- Pd$_2$AuF$_8$ in #12: r2SCAN shifted to the HSE06 gap refractive index at 589 nm (nearly perpendicular to the bc plane) 2.88, refractive index at 589 nm (at 6° from c) 3.71, refractive index at 589 nm (nearly perpendicular to the ac plane) 5.90
- SiSe2 in I4/mcm: r2SCAN+rVV10 electron mass (in the ab plane) 0.53 m_e, electron mass (along c) 0.72 m_e
- BaLaAs2S6 in P21/c: r2SCAN+rVV10 shifted to the HSE06 gap computed onset above band gap 0.57 eV, onset of direct absorption at 10 per μm 3.30 eV, direct absorption at 589 nm 0.00 per μm, efficiency of an ideal solar cell 0.5 μm thick by direct absorption 4.4 %
- BaSr$_4$In$_5$ in #123: r²SCAN (remark: metallic, and in good metals electrons carry most of the heat) bulk over shear modulus 1.28, longitudinal sound speed 3.23 km/s, transverse sound speed 2.00 km/s, mean sound speed 2.21 km/s, Debye temperature 201 K, minimum lattice thermal conductivity 0.38 W/(m K)
- CoNiAl2 in P4/mmm: r²SCAN states at the Fermi level per eV per atom of its element (Co 3d) 0.31, states at the Fermi level per eV per atom of its element (Ni 3d) 0.24, states at the Fermi level per eV per atom of its element (Al 3p) 0.16
- Ba$_2$RhIr$_3$Sb$_4$ in #115: r²SCAN mean Bader charge (Ba) 1.28 e, mean Bader charge (Rh) -0.50 e, mean Bader charge (Ir) -1.07 e, mean Bader charge (Sb) 0.29 e
- CrVWO$_6$ in #163: r2SCAN+U shifted to the HSE06 gap refractive index at long wavelengths 2.40, electronic permittivity 5.76, refractive index at 589 nm 2.56, birefringence at long wavelengths 0.108, birefringence at 589 nm 0.100, onset of direct absorption at 1 per μm 2.29 eV
- Na$_2$In$_2$(HPO$_4$)$_4$·H$_2$O in #2: r²SCAN distance to the next valence band 0.06 eV
- LiAuSn in P63/mmc: r²SCAN states at the Fermi level per eV per atom of its element (Au 5d) 0.074, states at the Fermi level per eV per atom of its element (Sn 5s) 0.042, states at the Fermi level per eV per atom of its element (Sn 5p) 0.50
- Na2TlBr5 in Cmcm: r2SCAN+rVV10 mean Bader basin volume (Na) 10.0 Å³, mean Bader basin volume (Tl) 20.0 Å³, mean Bader basin volume (Br) 41.4 Å³
- Y(OH)$_2$Cl in #11: r2SCAN + spin-orbit coupling valence spin splitting 0.00 meV, valence spin splitting coefficient α 0.00 eV Å, conduction spin splitting 0.00 meV, conduction spin splitting coefficient α 0.00 eV Å
- MgIn in I41/amd: r²SCAN colour CIELAB (L*) 94, colour CIELAB (a*) 0.00, colour CIELAB (b*) -1, colour CIELAB (C*) 1
- CoNiPdPt in #119: r²SCAN field gradient Vzz (Co) 2.71 ×10²¹ V/m², field gradient's asymmetry (Co) 0.00, quadrupole coupling size (Co) 27.5 MHz, highest NQR line (Co) 5.90 MHz, field gradient Vzz (Ni) 3.30 ×10²¹ V/m², field gradient's asymmetry (Ni) 0.00
- Ra$_3$VO$_5$ in #140: r2SCAN+U energy above hull 0.0 meV/atom, density 7.89 g/cm³, formation energy with spin-orbit coupling -2.814 eV/atom
- C$_{11}$H$_9$FN$_2$O$_5$ in #2: HSE06 computed band gap 4.1 eV
- Sr$_2$SnGeN in #11: r2SCAN+rVV10 resistivity times mean free path along worst axis 478 ×10⁻¹⁶ Ω m²